DFT results

Calculations on C₁₈H₂₈F₆O₆Zn (P-1, #2) with r²SCAN+rVV10 yield a Bader volume averaged over Zn sites of 8.6 Å^3, a Bader volume averaged over H sites of 6.4 Å^3, a Bader volume averaged over C sites of 8.1 Å^3, a Bader volume averaged over O sites of 15.1 Å^3 and a Bader volume averaged over F sites of 15.3 Å^3.

With r2SCAN, we obtain for Ga₅IrNi₄ (P4/mmm, #123) a L* of 72, an a* (CIELAB colour) of 1, a color parameter b* of 0.00 and a chroma in the CIE L*a*b* colour space of 1.

Calculations on C9H10Br2O (P-1) with r²SCAN+rVV10 yield an elastic tensor component C24 of 3.5 GPa, an elastic tensor component C25 of -1.0 GPa, an elastic tensor component C26 of -4.6 GPa, an elastic tensor component C34 of 1.6 GPa, an elastic tensor component C35 of 3.4 GPa and an elastic tensor component C36 of -0.2 GPa.

Calculations on Co4NiRh (P-1) with r2SCAN yield an EFG tensor eigenvalue Vzz for Ni of 1.88 ×10²¹ V/m², an EFG asymmetry parameter η at the Ni site of 0.31, a magnitude of e²qQ/h at the Ni site of 7.37 MHz, a frequency of the uppermost Ni NQR line of 3.74 MHz, an EFG tensor eigenvalue Vzz for Rh of 1.13 ×10²¹ V/m² and an EFG asymmetry parameter η at the Rh site of 0.88.